Simulation summary

With r2SCAN meta-GGA, we obtain for Ti12ZnAl3 (P4/mmm) a Ti 3d electron count per atom (filled states) of 3.0, an occupied Ti 3d band centre relative to E$_{F}$ of -1.24 eV, a Zn 3d electron count per atom (filled states) of 9.9, an occupied Zn 3d band centre relative to E$_{F}$ of -7.01 eV, an Al 3p electron count per atom (filled states) of 2.6 and an occupied Al 3p band centre relative to E$_{F}$ of -2.48 eV.

With r2SCAN meta-GGA, we obtain for YSc2Zr2 (P4/mbm) a spectral width of the indefinite-permittivity range of 0.00 eV and a mean imaginary part of the interband dielectric function from 800 to 2500 nm of 32.